{"compound": "heavily doped InGaZnO₄ (R3m) in which 1.4×10²¹ manganese atoms per cm³ replace 11.1% of the zinc atoms", "system": "crystalline, Ga and Zn in distinct layers, ordered neutral dopants, lattice constants fixed at pristine r2SCAN values, SOC neglected", "method": "HSE06 on r2SCAN geometries", "remark": "not checked against measurements; the valence band edge is ill-defined", "calculated mean energy of the second-lowest majority-spin Mn d level in the gap (above the valence band edge) [eV]": 1.01, "calculated bottom of the second-lowest majority-spin Mn d level in the gap (above the valence band edge) [eV]": 0.95, "calculated top of the second-lowest majority-spin Mn d level in the gap (above the valence band edge) [eV]": 1.05, "filling of the second-lowest majority-spin Mn d level in the gap [%]": 100, "share on Mn of the second-lowest majority-spin Mn d level in the gap [%]": 60}